DFT results

Formula; Functional; Remark; Result
In0.125Al0.75Ga0.125N/AlN on GaN(0001); HSE06 with spin–orbit coupling; this method failed a lab check: barrier for holes; hole barrier from the first layer into the second 0.0966 eV
AlAs0.25Sb0.75/Hg0.375Zn0.625Te heterojunction on GaSb(110); HSE06 with spin–orbit coupling; -; "hole barrier from the first layer into the second -0.104 eV; calculated first layer's gap 1.46 eV; calculated second layer's gap 0.985 eV"